First-principles data

Q: What does hybrid DFT (HSE06) give for the (Mg_In–Ga_In) defect complex in bixbyite indium(III) oxide (charge 0, spin 1/2, on the In site with 6 O at a mean 2.18 Å and the In site with 6 O at a mean 2.19 Å, about C1 symmetry, nucleus: Mg with 6 O at 2.09 to 2.19 Å, part of the defect, 2.15 Å from the atom with the most spin) (remark: a lower, rearranged state exists; the isotropic part lacks core polarization)?
A: The principal ²⁵Mg hyperfine value (smallest in size) is 3.13 MHz, the principal ²⁵Mg hyperfine value (middle in size) is 3.80 MHz and the principal ²⁵Mg hyperfine value (largest in size) is 3.88 MHz.